Calculated properties

r2SCAN with HSE06 band edges run on SrBi6O4(PO4)4 (space group P-1), V on Bi's site, site 2i at 0.33 0.13 0.51 finished: (2+/1+) charge transition level above the VBM = 2.17 eV, (2+/1+) charge transition level below the CBM = 2.77 eV, (1+/0) charge transition level above the VBM = 2.48 eV, (1+/0) charge transition level below the CBM = 2.45 eV, (0/1-) charge transition level above the VBM = 3.61 eV, (0/1-) charge transition level below the CBM = 1.32 eV
HSE06 run on GeSi2As3 (space group No. 12), O_{As} center, site 4i at 0.33 0 0.33 finished: (1+/1-) charge transition level above the VBM = 0.30 eV, (1+/1-) charge transition level below the CBM = 0.95 eV
DD-RSH-CAM run on CuZn2InSe4 (space group No. 121), Cu_{Zn} center finished: (1+/0) charge transition level above the VBM = 0.39 eV, (1+/0) charge transition level below the CBM = 1.61 eV, (0/1-) charge transition level above the VBM = 1.11 eV, (0/1-) charge transition level below the CBM = 0.89 eV
r2SCAN with HSE06 band edges run on alpha-Si3N4 (space group P31c), Re on Si's site, site 6c at 0.08 0.51 0 finished: (3+/2+) charge transition level above the VBM = 0.05 eV, (3+/2+) charge transition level below the CBM = 6.08 eV, (2+/1+) charge transition level above the VBM = 0.79 eV, (2+/1+) charge transition level below the CBM = 5.34 eV, (1+/0) charge transition level above the VBM = 2.65 eV, (1+/0) charge transition level below the CBM = 3.48 eV
DD-RSH-CAM run on 1T-platinum disulphide, Cl_{S} center (remark: further charges may be stable) finished: (1+/0) charge transition level above the VBM = 0.49 eV, (1+/0) charge transition level below the CBM = 0.58 eV
HSE06 run on ullmannite-type IrSbSe, V_{Se} center finished: (2+/1+) charge transition level above the VBM = 0.44 eV, (2+/1+) charge transition level below the CBM = 1.46 eV, (1+/0) charge transition level above the VBM = 0.53 eV, (1+/0) charge transition level below the CBM = 1.38 eV
DD-RSH-CAM run on lithium calcium germanate (space group No. 121), V_{Li} center (remark: further charges may be stable) finished: (1+/0) charge transition level above the VBM = 2.00 eV, (1+/0) charge transition level below the CBM = 6.19 eV
DD-RSH-CAM run on InAlSb2 (space group No. 160), V_{Sb} center, site 3a at 0 0 0.62 (remark: further charges may be stable) finished: (1+/0) charge transition level above the VBM = 0.25 eV, (1+/0) charge transition level below the CBM = 0.97 eV, (0/1-) charge transition level above the VBM = 0.42 eV, (0/1-) charge transition level below the CBM = 0.81 eV, (1-/2-) charge transition level above the VBM = 1.08 eV, (1-/2-) charge transition level below the CBM = 0.15 eV
DD-RSH-CAM run on antiperovskite Ca3BiN (space group Pm-3m), interstitial N finished: (1+/0) charge transition level above the VBM = 0.60 eV, (1+/0) charge transition level below the CBM = 0.48 eV, (0/1-) charge transition level above the VBM = 0.77 eV, (0/1-) charge transition level below the CBM = 0.31 eV
HSE06 run on AlSiP (space group No. 156), O_{P} center, site 1b at 1/3 2/3 0.09 (remark: further charges may be stable) finished: (1+/0) charge transition level above the VBM = 1.19 eV, (1+/0) charge transition level below the CBM = 0.46 eV
DD-RSH-CAM run on CaYCuTeSe2 (space group No. 63), Cr_{Cu} center finished: (1+/0) charge transition level above the VBM = 0.65 eV, (1+/0) charge transition level below the CBM = 1.09 eV
HSE06 run on iridium triarsenide (space group No. 204), Se_{As} center (remark: further charges may be stable) finished: (1+/1-) charge transition level above the VBM = 0.18 eV, (1+/1-) charge transition level below the CBM = 0.57 eV
DD-RSH-CAM run on KSi2P3 (space group C2/c), Cr on Si's site, site 8f at 0.22 0.44 0.63 (remark: further charges may be stable) finished: (1+/0) charge transition level above the VBM = 0.35 eV, (1+/0) charge transition level below the CBM = 1.55 eV, (0/1-) charge transition level above the VBM = 1.03 eV, (0/1-) charge transition level below the CBM = 0.87 eV
PBE0 run on β-gallia, V_{O}–Sn_{Ga} complex (remark: at or just beyond a band edge in HSE06) finished: (1+/1-) charge transition level above the VBM = 4.67 eV, (1+/1-) charge transition level below the CBM = 0.24 eV
DD-RSH-CAM run on aluminum orthotantalate (space group No. 12), W_{Ta} center finished: (0/1-) charge transition level above the VBM = 5.85 eV, (0/1-) charge transition level below the CBM = 1.62 eV
r2SCAN run on amorphous TaO (atomic ratio Ta:O = 28.6:71.4), Ag_{i} center, mean over sites (remark: the same calculation in HSE06 failed its lab check; a learned potential made the glass) finished: (3+/2+) charge transition level above the VBM = 0.11 eV, (2+/1+) charge transition level above the VBM = 0.49 eV, (1+/0) charge transition level above the VBM = 3.69 eV, (0/1-) charge transition level above the VBM = 3.54 eV, (3+/1+) charge transition level above the VBM = 0.30 eV, (1+/1-) charge transition level above the VBM = 3.61 eV